DFT results

Within GGA-PBEsol, TiHfCN (P4/mmm, No. 123) (uniaxially strained by -1.6% along [001]) (remark: without LO-TO splitting) is found to have a highest optical phonon frequency at Γ of 643 cm-1. A 2D sheet of magnesium iodide (uniaxially strained in-plane by -1.6%, normal to a shortest lattice vector) was studied in GGA-PBEsol (remark: without LO-TO splitting), where its highest optical phonon frequency at Γ equals 295 cm-1. Within GFN1-xTB (tight binding), ordered W0.5Mo0.5Se2 (Pmmn, No. 59) (uniaxially strained by +0.5% along [010]) (remark: without LO-TO splitting) is found to have a highest optical phonon frequency at Γ of 305 cm-1. Ta2GeC (P3m1, No. 156) was studied in SevenNet-l3i5 (machine-learned potential) (remark: without LO-TO splitting), where its highest optical phonon frequency at Γ equals 704 cm-1. A 2D sheet of germanium selenide (+3% equibiaxial in-plane strain) was studied in GGA-PBEsol (remark: without LO-TO splitting), where its highest optical phonon frequency at Γ equals 246 cm-1. vacancy-ordered double perovskite cesium hafnium chloride was studied in GGA-PBE (remark: without LO-TO splitting), where its highest optical phonon frequency at Γ equals 313 cm-1. Within PBE+D4, In2AlPSb2 (P3m1, No. 156) (remark: without LO-TO splitting) is found to have a highest optical phonon frequency at Γ of 414 cm-1. PbGeSSe (P4/mmm, No. 123) was studied in SevenNet-l3i5 (machine-learned potential) (remark: without LO-TO splitting), where its highest optical phonon frequency at Γ equals 157 cm-1.